First-principles data

| formula | system | theory | remark | result |
|---|---|---|---|---|
| Sb in place of one Si atom 4.5 Å below the Mo/Si-terminated tetragonal MoSi2(110) surface | - | r2SCAN+rVV10 on rescaled rev-vdW-DF2 geometries | the same calculation in rev-vdW-DF2 missed its lab check on pure metals | substitution energy (Sb taken from gaseous SbH3 minus 3/2 H2, Si returned to solid Si) 0.81 eV |
| gaseous Sc(vinyl)3 | name: trivinylscandium | ωB97M-V//ωB97X-D3(BJ) | - | change in the cation's energy on relaxing from the neutral's geometry (the cation is rearranged) -3.84 eV |